First-principles data

crystal & symmetry & functional & shortest distance from Au to another atom [Å] \\
\hline
AlAu & P2₁/m, #11 & DFT-PBE & 2.624 \\